Q: What does r2SCAN + one-dimensional multiphonon theory with HSE06 coupling give for Mg_Al in wurtzite AlN (spin state with total moment 1 μB for defect charge 0 and 0 μB for defect charge -1) (remark: from an extrapolated curve; near or past the s-wave limit, so it only shows fast capture; such values missed their lab check badly, and real capture can be far faster)?
A: The direct MPE hole capture cross section at room temperature (initial charge -1) is 8.5e-13 cm².